Calculated properties

According to SG4, Zn<sub>3</sub>Hg<sub>3</sub>Se<sub>5</sub>Te [#156] has a bulk modulus B of 53 GPa. At the PET-OMat-S (machine-learned potential) level, CoPtSi<sub>4</sub> [#123] shows a bulk modulus B of 151 GPa.